1. InSnSe3 (space group No. 2), conduction electrons: HSE06+SOC Seebeck coefficient at 900 K (doping 1e+18 per cm³) 4 μV/K, Seebeck coefficient at 900 K (doping 1e+19 per cm³) 4 μV/K, Seebeck coefficient at 900 K (doping 1e+20 per cm³) 3 μV/K, Seebeck coefficient at 900 K (doping 1e+21 per cm³) -6 μV/K
2. Sr3BN3 (space group No. 123), holes: HSE06+SOC Seebeck coefficient at 900 K (doping 1e+18 per cm³) 684 μV/K, Seebeck coefficient at 900 K (doping 1e+19 per cm³) 488 μV/K, Seebeck coefficient at 900 K (doping 1e+20 per cm³) 292 μV/K, Seebeck coefficient at 900 K (doping 1e+21 per cm³) 106 μV/K
3. Zr(PO4)F (space group No. 15), holes: HSE06+SOC (remark: The holes are so heavy that they may hop rather than move in bands, which the calculation assumes) Seebeck coefficient at 900 K (doping 1e+18 per cm³) 873 μV/K, Seebeck coefficient at 900 K (doping 1e+19 per cm³) 674 μV/K, Seebeck coefficient at 900 K (doping 1e+20 per cm³) 476 μV/K, Seebeck coefficient at 900 K (doping 1e+21 per cm³) 278 μV/K
4. PdAs2 (space group Pa-3), electrons: HSE06+SOC Seebeck coefficient at 900 K (doping 1e+18 per cm³) 30 μV/K, Seebeck coefficient at 900 K (doping 1e+19 per cm³) 29 μV/K, Seebeck coefficient at 900 K (doping 1e+20 per cm³) 21 μV/K, Seebeck coefficient at 900 K (doping 1e+21 per cm³) -47 μV/K
5. MgInGaF6 (space group P312), holes: r2SCAN+SOC Seebeck coefficient at 900 K (doping 1e+18 per cm³) 772 μV/K, Seebeck coefficient at 900 K (doping 1e+19 per cm³) 574 μV/K, Seebeck coefficient at 900 K (doping 1e+20 per cm³) 377 μV/K, Seebeck coefficient at 900 K (doping 1e+21 per cm³) 188 μV/K
6. CaSi7N10 (space group Pc), electrons: HSE06+SOC Seebeck coefficient at 900 K (doping 1e+18 per cm³) -560 μV/K, Seebeck coefficient at 900 K (doping 1e+19 per cm³) -363 μV/K, Seebeck coefficient at 900 K (doping 1e+20 per cm³) -177 μV/K, Seebeck coefficient at 900 K (doping 1e+21 per cm³) -47 μV/K
7. RbCO2N5 (space group No. 9), conduction electrons: r2SCAN+SOC (remark: The electrons are so heavy that they may hop rather than move in bands, which the calculation assumes) Seebeck coefficient at 900 K (doping 1e+18 per cm³) -825 μV/K, Seebeck coefficient at 900 K (doping 1e+19 per cm³) -626 μV/K, Seebeck coefficient at 900 K (doping 1e+20 per cm³) -428 μV/K, Seebeck coefficient at 900 K (doping 1e+21 per cm³) -224 μV/K
8. magnesium tantalate (space group No. 136), conduction electrons: HSE06+SOC Seebeck coefficient at 900 K (doping 1e+18 per cm³) -760 μV/K, Seebeck coefficient at 900 K (doping 1e+19 per cm³) -561 μV/K, Seebeck coefficient at 900 K (doping 1e+20 per cm³) -363 μV/K, Seebeck coefficient at 900 K (doping 1e+21 per cm³) -164 μV/K
9. BaBiO2I (space group Cmcm), holes: r2SCAN+SOC Seebeck coefficient at 900 K (doping 1e+18 per cm³) 783 μV/K, Seebeck coefficient at 900 K (doping 1e+19 per cm³) 585 μV/K, Seebeck coefficient at 900 K (doping 1e+20 per cm³) 387 μV/K, Seebeck coefficient at 900 K (doping 1e+21 per cm³) 200 μV/K
10. SrYAgSe2S (space group No. 63), holes: HSE06+SOC Seebeck coefficient at 900 K (doping 1e+18 per cm³) 667 μV/K, Seebeck coefficient at 900 K (doping 1e+19 per cm³) 470 μV/K, Seebeck coefficient at 900 K (doping 1e+20 per cm³) 279 μV/K, Seebeck coefficient at 900 K (doping 1e+21 per cm³) 125 μV/K
11. BaCaAl4O8 (space group Imm2), holes: r2SCAN+SOC (remark: The holes are so heavy that they may hop rather than move in bands, which the calculation assumes) Seebeck coefficient at 900 K (doping 1e+18 per cm³) 856 μV/K, Seebeck coefficient at 900 K (doping 1e+19 per cm³) 657 μV/K, Seebeck coefficient at 900 K (doping 1e+20 per cm³) 459 μV/K, Seebeck coefficient at 900 K (doping 1e+21 per cm³) 262 μV/K
12. GeAsTe3 (space group No. 162), conduction electrons: r2SCAN+SOC (remark: The undoped crystal's own electrons and holes change the coefficient by 10 μV/K or more up to 10¹⁸ per cm³ at 600 K and up to 10¹⁹ at 900 K, and the second set's often at heavier doping and lower temperature too. Those values hang on the gap, and on giving electrons and holes the same relaxation time. r2SCAN usually makes a gap too narrow. HSE06 gives these bands a gap of 0.53 eV) Seebeck coefficient at 900 K (doping 1e+18 per cm³) -109 μV/K, Seebeck coefficient at 900 K (doping 1e+19 per cm³) -212 μV/K, Seebeck coefficient at 900 K (doping 1e+20 per cm³) -194 μV/K, Seebeck coefficient at 900 K (doping 1e+21 per cm³) -93 μV/K
13. Ca4MgSi2N6 (space group No. 70), holes: r2SCAN+SOC Seebeck coefficient at 900 K (doping 1e+18 per cm³) 762 μV/K, Seebeck coefficient at 900 K (doping 1e+19 per cm³) 563 μV/K, Seebeck coefficient at 900 K (doping 1e+20 per cm³) 365 μV/K, Seebeck coefficient at 900 K (doping 1e+21 per cm³) 169 μV/K
14. ZnAlF5 (space group No. 71), holes: r2SCAN+SOC (remark: The holes are so heavy that they may hop rather than move in bands, which the calculation assumes) Seebeck coefficient at 900 K (doping 1e+18 per cm³) 876 μV/K, Seebeck coefficient at 900 K (doping 1e+19 per cm³) 678 μV/K, Seebeck coefficient at 900 K (doping 1e+20 per cm³) 480 μV/K, Seebeck coefficient at 900 K (doping 1e+21 per cm³) 283 μV/K
15. erbium oxysulfide (space group No. 164), conduction electrons: hybrid DFT (HSE06) Seebeck coefficient at 900 K (doping 1e+18 per cm³) -666 μV/K, Seebeck coefficient at 900 K (doping 1e+19 per cm³) -468 μV/K, Seebeck coefficient at 900 K (doping 1e+20 per cm³) -275 μV/K, Seebeck coefficient at 900 K (doping 1e+21 per cm³) -114 μV/K
16. zinc tetraborate (space group No. 63), conduction electrons: r2SCAN+SOC Seebeck coefficient at 900 K (doping 1e+18 per cm³) -596 μV/K, Seebeck coefficient at 900 K (doping 1e+19 per cm³) -398 μV/K, Seebeck coefficient at 900 K (doping 1e+20 per cm³) -211 μV/K, Seebeck coefficient at 900 K (doping 1e+21 per cm³) -88 μV/K